2-atom Re cluster on hydroxylated α-Al₂O₃(0001), with 15.3 bridging OH per nm², before reaction with the surface by rev-vdW-DF2 (remark: the same calculation in r2SCAN+rVV10 missed its lab check; may include a change of the surface itself; the flat form isn't level) → energy change on going from the flat-lying to the heaped or upright form -0.13 eV
α-cristobalite SiO2(101) with 4.9 single silanols per nm², reaction O-WF5* + Me2NNH2 → O-WF4(NHNMe2)* + HF (co-reactant's ligand exchange; following O-H* + WF6 → O-WF5* + HF; the grafted W is bonded to one O of the surface), 1.63 nm² cell by HSE06-D3(BJ)//r²SCAN+rVV10 with a ωB97M-V cluster correction (remark: not checked against measurements) → energy change on reactant adsorption (adsorbed minus separated) -1.16 eV, E(separated products) − E(separated reactants) -0.22 eV, net energy change for adsorption plus surface reaction, starting from separated reactants and excluding product desorption -0.67 eV, gaseous product desorption energy 0.45 eV